Simulation summary

We ran r²SCAN+D4 on HgTeSeS [No. 12] (remark: doubtful: it includes the strain energy of another functional's geometry) and found that its E_mix (ref. HgTeSe2 and HgTeS2, both C2/m) is 3.634 meV per atom. We ran r²SCAN+D4 on Hg2Te2SeS3 [Cm] (remark: doubtful: it includes the strain energy of another functional's geometry) and found that its E_mix (ref. HgTeSe2 and HgTeS2, both C2/m) is 4.170 meV per atom.